Calculated properties

Li1 Na2 Tl2 (No. 139) / PBE / formation energy from the elements -0.14 eV per atom